Crystal, Space group, System, Functional, Remark, Result
Ag2Cu5, I4/mmm, started as Immm, r2SCAN+D4, -, volume 13.0 Å³/atom
thiourea (CH4N2S) phase VI, Pnma, at 6 GPa, HSE06+D3, -, calculated band gap 3.97 eV
orthorhombic Mn3Co3Ni2, #71, -, HSE06, doubtful: the cell isn't fully relaxed, calculated band gap 0.00 eV
orthorhombic VS2, #42, -, rev-vdW-DF2, -, calculated band gap 0.00 eV
Hf2MoWO10, Pm, "+1% biaxial strain in the (001) plane, other dimensions held", PBEsol, doubtful, hole mass (harmonic mean over directions) 2.590 m_e
Zn4P6N12S, I-43m, -, r2SCAN, doubtful, mean electron mass 0.85 m_e
CrRh4NiAl2, P4/mmm, -, PBEsol, -, net moment 0.44 μB/atom
hexagonal Mn2Ge, #194, -, optPBE-vdW, -, net moment 1.32 μB/atom